DFT results

* GaN (gallium(III) nitride), nearest-neighbor Si_Ga–Li_Ga pair, charge 0, spin 1/2, about Cs symmetry, nucleus: Ga with 4 N at 1.95 Å, 4.37 Å from the atom with the most spin, mean of 2 alike: r2SCAN on HSE06 geometries (remark: the isotropic part lacks core polarization; in a test radical the isotropic part was over 25% off the all-electron value) isotropic hf interaction constant a of ⁶⁹Ga -9.74 MHz, b(⁶⁹Ga) (axial hf term, A∥ = a + 2b) 0.89 MHz